Simulation summary

detailed balance with unit sticking on rev-vdW-DF2 run on SiH₂Br₂/t-WSi₂(112) (Si-terminated) (remark: this method missed its lab check on binding energies) finished: log10 of the desorption rate constant in s⁻¹ at 200 °C = 12.0, log10 of the desorption rate constant in s⁻¹ at 300 °C = 12.6, log10 of the desorption rate constant in s⁻¹ at 400 °C = 13.1